With r²SCAN molecular dynamics, we obtain for one impact of a neutral 75 eV Ar atom on Si(100)-2×1 fully covered by Cl-Si-Si-Cl dimers (incident along the normal, aimed at a point 0.1 Å from the middle of the widest gap between the top atoms, on a line that passes 1.90 Å from Si 1.2 Å below the top and 0.15 Å from Si 2.5 Å below the top, slab at 0 K, depths below the host's highest atom, negative above it) (remark: one trajectory, not a mean) a potential energy change at 0.7 fs of -0.03 eV, a potential energy change at 4.1 fs of 0.03 eV, a potential energy change at 7.5 fs of 0.38 eV, a potential energy change at 10.9 fs of 1.12 eV, a potential energy change at 14.4 fs of 1.67 eV and a potential energy change at 17.8 fs of 1.38 eV.